Calculated properties

Mg₂TiO₄ (magnesium orthotitanate) in Pnma, no. 62, (010) slab / r2SCAN / specific surface energy: 1.11 J m-2
(010)-oriented NiSc surface in Cmcm, no. 63, spin polarisation off / r2SCAN / specific surface energy: 1.22 J m-2